{"compound": "bare w-ZnO(10-10)", "system": "surface Zn atom (bonded to 3 O, and to N of the adsorbate; 0.1 Å above the adsorbate-free surface's top heavy atom; one of 2 alike) beside the adsorbed product of the step Zr(NMe2)4 → Zr(NMe2)3* + NMe2*, at a coverage of 0.75/nm²", "method": "r2SCAN ΔSCF on r2SCAN+rVV10 geometries", "remark": "its lab check passed, but had no case like this; its calibration, in a metal, may not carry over; the product may have lower forms", "Zn 2p3/2 binding energy (referenced to the vacuum level of the adsorbate-free surface, calibrated to one measured line) [eV]": 1026.07}